Simulation summary

With r²SCAN, we obtain for CaNiZn (C2/m, #12) a formation energy of -0.23 eV per atom.

With r²SCAN, we obtain for Ba2Ag4In3Ga (P-4m2, #115) a reflectance at a wavelength of 450 nm of 60 %, a reflectance at a wavelength of 550 nm of 68 %, a reflectance at a wavelength of 633 nm of 71 % and a reflectance at a wavelength of 650 nm of 71 %.

With r²SCAN, we obtain for Ir2CrGa (I4/mmm, #139) a calculated Eg of 0.00 eV.

Calculations on Pd4AuSb (C2/m) with r²SCAN yield an antimony 5p occupation number per atom of 3.1 and a mean energy of the filled antimony 5p states measured from the Fermi level of -4.84 eV.

With r²SCAN, we obtain for Y3Rh4In4 (Immm) a real permittivity ε′ at 633 nm of -4.5 and an absorptive part ε2 of the complex permittivity for 633 nm light of 21.

Calculations on CsBaF3 (C2/c, #15) with r²SCAN yield a mean Bader charge on cesium atoms of 0.91 e, a mean Bader charge on barium atoms of 1.70 e and a mean Bader charge on fluorine atoms of -0.87 e.

With r2SCAN+SOC, we obtain for La2ONCl (C2/m, #12) a magnitude of the valence-band spin splitting of 0.00 meV, a k-linear spin-splitting coefficient of the valence band of 0.00 eV Å, a CB spin splitting of 0.00 meV and a spin-splitting parameter α of the conduction band of 0.00 eV Å.

Calculations on Cu3AsS3 (C2/c, #15) with r2SCAN shifted to the HSE06 gap yield a refractive index at 50° from [001] at a wavelength of 589 nm of 3.45, a b-axis refractive index at 589 nm of 3.54 and a refractive index at 589 nm in a direction 32° from the a axis of 3.65.

With r2SCAN+rVV10, we obtain for MnTa3Te8 (R3m) a μ_0M_s of 0.075 T and a spin polarisation at the Fermi level of -24 %.

With r²SCAN, we obtain for the 99Ru Mössbauer spectrum of VCrRuGa (F-43m) a chemical isomer shift of Ru relative to ruthenium metal of -0.24 mm/s and a ruthenium nuclear quadrupole coupling e²Qq of 0.00 mm/s.

Calculations on NaBiZn2F8 (Cmmm, #65) with r2SCAN shifted to the HSE06 gap yield an absorption threshold for vertical transitions at α = 1 μm⁻¹ of 6.17 eV, a calculated absorption onset energy minus bandgap of 0.33 eV, an absorption threshold for vertical transitions at α = 10 μm⁻¹ of 6.19 eV, an absorption coefficient at 589 nm from direct transitions of 0.00 per μm and an ideal solar cell efficiency for a 0.5 μm thick absorber with direct absorption only of 0.0 %.

Calculations on Ga2SnTe (I-42d, #122) with r2SCAN+rVV10 yield a G of 26.6 GPa, an elastic modulus (E) of 67.0 GPa, a Poisson's ratio σ of 0.26, a ρ of 5.43 g/cm³, a bulk modulus of 46.6 GPa and a Ranganathan–Ostoja-Starzewski anisotropy index of 0.52.

With r²SCAN, we obtain for Zr2FeNi3 (R-3m, #166) a zirconium 4d occupation number per atom of 3.2, a mean energy of the filled zirconium 4d states measured from the Fermi level of -2.47 eV, an iron 3d occupation number per atom of 6.6, a mean energy of the filled iron 3d states measured from the Fermi level of -3.23 eV, a nickel 3d occupation number per atom of 8.8 and a mean energy of the filled nickel 3d states measured from the Fermi level of -2.48 eV.

Calculations on LaAu4Sn6 (I-42m, #121) with r²SCAN yield a formation energy of -0.27 eV per atom.

With r²SCAN, we obtain for RaAmO3 (R-3c, #167) an atomic volume of 17.3 Å³/atom.

With r²SCAN, we obtain for lanthanum diphosphide (LaP2) (Cc, #9) a hydrostatic pressure coefficient of the energy gap of -7.1 meV/GPa, a calculated band gap volume deformation potential of 0.50 eV, a calculated change in the smallest direct energy gap per unit volumetric strain of -0.04 eV and a bulk modulus of 70.7 GPa.